{"compound": "4H-germanium", "space_group": "P63/mmc", "system": "(0001) facet, 6.6 Å film with H-terminated surfaces", "method": "GGA-PBEsol", "ionization potential (IP) [eV]": 4.6}
{"compound": "ordered Sn0.5Ge0.25Si0.25", "space_group": "P3m1", "system": "(11-20) facet, 6.3 Å film with H-terminated surfaces", "method": "GGA-PBEsol", "ionization potential (IP) [eV]": 5.0}